Calculated properties

Ca6Al7O16 (space group I-43d) / r²SCAN+rVV10 / density 2.66 g/cm^3 / signed distance to the hull of all other phases (positive above) 26 meV per atom / cohesion energy 6.24 eV/atom / electronic density of states at the Fermi level N(E_F) 0.07 per eV per atom